Calculations on SiGe₇ [P4̄3m] with DFT (PBEsol) yield an energy of mixing from Ge and Si in the Fd-3m structure of 7.875 meV/atom.
With DFT (PBEsol), we obtain for SiGe₃ [P4̄m2] (remark: doubtful) an energy of mixing from Ge and Si in the Fd-3m structure of 14.86 meV/atom.
With revTPSS, we obtain for Si₃Ge [P4̄m2] an energy of mixing from Ge and Si in the Fd-3m structure of 18.08 meV/atom.
With revTPSS, we obtain for Si₅Ge₃ [P4̄3m] an energy of mixing from Ge and Si in the Fd-3m structure of 26.21 meV/atom.